At the r²SCAN level, Mn3IrAl (P212121) shows a computed bandgap energy of 0.00 eV.
According to r²SCAN, MnCo2B (Amm2) has a B_0 of 195 GPa.
According to HSE06, Li6Mn2ON2S (P4bm) has a computed bandgap energy of 2.12 eV.
At the a learned potential, on a structure that the potential relaxed and DFT didn't level, ScZrTiMo₃ (#187) shows a MLIP-relaxed volume (no DFT relaxation) of 18.16 Å3/atom, a MLIP formation energy (MLIP-relaxed structure, no DFT relaxation) of -0.009 eV atom⁻¹ and a machine-learned force field energy above the hull of competing phases (MLFF-optimised geometry, not optimised by DFT) of 85 meV atom⁻¹.
In experiments on AlPO4 (phase not stated), the density is 2.59 g/cm³ (298 K, hexagonal). At the r²SCAN level, AlPO4 (I-42m) shows a ρ of 2.73 g cm⁻³, an E_hull (compound itself excluded from the hull) of 352 meV atom⁻¹ and a crystal binding energy relative to isolated atoms of 5.57 eV atom⁻¹.
According to r2SCAN+rVV10, molybdenum oxydibromide (#71) has an average volume per atom of 22.1 Å3/atom.
According to r2SCAN+rVV10, Ge₄S₇F₂ (#5) has a computed bandgap energy of 3.21 eV.
According to r2SCAN+rVV10, WSbO₅ (#15) has a computed minimum vertical gap between the valence and conduction bands of 1.75 eV.
At the r²SCAN level, a (011)-oriented surface of B₄O₃N₂ (#43) (remark: may be polar) shows a surface energy γ of 1.28 J/m^2.
At the r²SCAN level, Sr₆TiRu₃VO₁₈ (#146) shows a computed minimum vertical gap between the valence and conduction bands of 0.36 eV.
According to r²SCAN, YCuZn₄ (#187) has a total magnetic moment per atom of 0.00 μB per atom.
At the r²SCAN level, Mo₂SiO₆ (#14) shows a ρ of 5.40 g cm⁻³, an E_hull (compound itself excluded from the hull) of 130 meV atom⁻¹ and a crystal binding energy relative to isolated atoms of 5.95 eV atom⁻¹.